r²SCAN run on the (11-21)[1-100] symmetric tilt grain boundary in hcp Ti, pulled along its normal at 0 K with the lateral lattice held, 36-site bicrystal 5.1 Å across at its narrowest with boundaries 13 Å apart, 450 eV cutoff (remark: a lower structure of the boundary may exist; the cell's two boundaries interact) finished: mean lateral stress (at the highest normal stress, tension positive) = 13.6 GPa, shear stress on the boundary plane (at the highest normal stress) = 0.0 GPa
r²SCAN run on amorphous oxide of Ga and Zn in the atomic ratio 1:5, O atom (bonded to 1 Ga and 3 Zn; 2.97 Å from the defect) at an O vacancy holding two H (charge +2; as one H on metal and a hydroxyl; the missing O was bonded to 1 Ga and 3 Zn; nearest metals Ga at 1.8 Å, Zn at 1.9 Å, Zn at 2.5 Å, Ga at 3.2 Å and Zn at 3.2 Å) (remark: such values missed their lab check; a learned potential made the glass) finished: quadrupole coupling C_Q of ¹⁷O = 3.80 MHz, field-gradient asymmetry η = 0.24